r2SCAN+rVV10 gives Y$_4$SbTe$_7$ [No. 115] a L* of 61, a CIELAB red-green coordinate a* of 3, a b* of -11 and a chroma in the CIE L*a*b* colour space of 11.
DFT-r2SCAN gives Y$_3$Ru$_2$Ga$_4$ [No. 12] a L* of 78, a CIELAB red-green coordinate a* of -1, a b* of 6 and a chroma in the CIE L*a*b* colour space of 6.